First-principles data

N at a subsurface interstitial site of Si-terminated NbSi2(10-12), N adlayer at 9.8 at./nm² (10 at./cell), most weakly held atom buried at its energetically preferred site no more than 2.15 Å down, rest of the layer still on the surface
functional: BEEF-vdW on rescaled rev-vdW-DF2 geometries
remark: the same calculation in rev-vdW-DF2 missed its lab check on pure metals; the layer reconstructs the surface, and other reconstructions may be lower
energy referenced to nitrogen adsorbed on the surface: -0.11 eV

N at a subsurface interstitial site of Mo(111), N adlayer at 5.8 at./nm² (3 at./cell), most weakly held atom buried at its energetically preferred site no more than 2.15 Å down, rest of the layer still on the surface
functional: RPBE on rescaled rev-vdW-DF2 geometries
remark: the same calculation in rev-vdW-DF2 missed its lab check on pure metals
energy referenced to nitrogen adsorbed on the surface: 1.22 eV

N at a subsurface interstitial site of Ru(10-10), N adlayer at 4.3 at./nm² (3 at./cell), most weakly held atom buried at its energetically preferred site no more than 2.15 Å down, rest of the layer still on the surface
functional: RPBE on rescaled rev-vdW-DF2 geometries
remark: the same calculation in rev-vdW-DF2 missed its lab check on pure metals
energy referenced to nitrogen adsorbed on the surface: 1.63 eV

interstitial nitrogen just below the Al/Ir-terminated (110) surface of IrAl, 5.9 N/nm² adlayer (3 per cell), weakest-bound atom placed in its most stable position 2.15 to 4.3 Å beneath the surface, all others adsorbed
functional: r²SCAN+rVV10 on rescaled rev-vdW-DF2 geometries
remark: the same calculation in rev-vdW-DF2 missed its lab check on pure metals; the layer reconstructs the surface, and other reconstructions may be lower; a whole plane shifted sideways, so it may depend on the slab's size; reference state: metastable, as a structure with two adatoms bonded lies lower
energy referenced to nitrogen adsorbed on the surface: 2.84 eV